[r2SCAN+rVV10] carbon-doped oxide (SiCOH) with one CH3 per Si (amorphous Si22C22O33H66 model), one CO2 molecule (remark: not checked against measurements; the glass is a bond-switching model; in some cells a lower path may be missing, or one of the path's saddles is unconfirmed, so the barrier may be too low, or the gas only turns or shifts at the saddle): median permeation barrier over 5 cells (highest point on the lowest-barrier path through the glass, relative to the free gas) = 0.01 eV, ZPE-corrected permeation barrier (highest point on the lowest-barrier path through the glass, relative to the free gas, median of 5 cells) = 0.03 eV, diffusion energy barrier ΔE_diff (top of the easiest pathway through the glass, with the lowest-energy site as zero), median value for 5 cells = 0.42 eV, activation energy for diffusion with ZPE correction (peak of the most favourable route through the glass, measured from the lowest-energy site, median across 5 cells) = 0.41 eV
[r2SCAN with semicore states] amorphous InGaZnO4 (cooled at 270 K/ps), O atom (bonded to 1 In and 2 Ga at 1.83 to 2.25 Å), defect-free, quenched sample 8 (remark: such values missed their lab check; a learned potential made the glass; the sign means little, as η is near 1): ¹⁷O quadrupolar coupling constant C_Q = -3.81 MHz
[ωB97M-V//r2SCAN+rVV10] CO adsorbed on bare α-quartz SiO2(0001) with siloxane-bridge termination, coverage 0.70 × 10¹⁴ cm⁻², molecular state (remark: not checked against measurements): E_slab+ads − E_slab − E_ads,free = -0.13 eV
[rev-vdW-DF2] CO2 adsorbed on Ru/Si-terminated CsCl-type RuSi(110): d_O–C of the adsorbed species = 1.17 Å
[transition-state theory on HSE06-D3(BJ)//r2SCAN+rVV10] clean Si(111)-(2×2) with adatoms, reaction SiH3CH3(g) → SiH2CH3* + H* (dissociative adsorption; SiH2CH3 goes to the Si rest atom and H to the Si adatom) at an adatom and the nearest rest atom (bare Si and bare Si), lateral cell area of 1.54 nm² (remark: r2SCAN+rVV10 missed its lab check on barriers): log10(rate/s⁻¹) per free site from the gas at 1 Torr, 400 °C = -0.3, log10(rate/s⁻¹) per free site from the gas at 1 Torr, 600 °C = 0.4, log10(rate/s⁻¹) per free site from the gas at 1 Torr, 800 °C = 0.8, log10(rate/s⁻¹) per free site from the gas at 1 Torr, 1000 °C = 1.2, log10 k (s⁻¹) for barrier crossing from the adsorbed state, 400 °C = 6.3, log10 k (s⁻¹) for barrier crossing from the adsorbed state, 600 °C = 7.5
[optB88-vdW//rev-vdW-DF2] the reaction CNH2* → NH2* + C* on Hf/N-terminated HfN(100) (remark: not checked against measurements; the program warned about an electronic state): surface reaction energy ΔE, each adsorbate in its own cell = -0.96 eV
[ωB97M(2) with measured sublimation enthalpies] reaction IrCp(CO)2(g) + 5 O2(g) → Ir(s) + 5 CO2(g) + 2 CO(g) + 5/2 H2(g) (remark: the same calculation in ωB97M-V missed its lab check): reaction enthalpy at 298 K = -19.87 eV
[HSE06 on r2SCAN geometries] amorphous In-Ga-Zn oxide (In:Ga:Zn = 2:2:1), O atom (bonded to 2 In, 1 Ga and 1 Zn at 2.00 to 2.17 Å), defect-free, quenched sample 5 (remark: such values missed their lab check; a learned potential made the glass): ¹⁷O quadrupolar coupling constant C_Q = 1.60 MHz